Computed values

| compound | space group | case | theory | remark | result |
|---|---|---|---|---|---|
| GeSb2Te4 | R3m | Cl substituting for Te (next to 6 Sb), 1 in 28 | HSE06 hybrid DFT | doubtful | calculated largest Eg near the Fermi energy 0.479 eV; calculated electronic gap between occupied and empty levels 0.000 eV |
| Sn5Ge9 | Imm2 | - | r2SCAN meta-GGA | - | near-Fermi-level density of states (DOS, window half-width ≈ 0.4 eV) 0.070 states/eV per atom |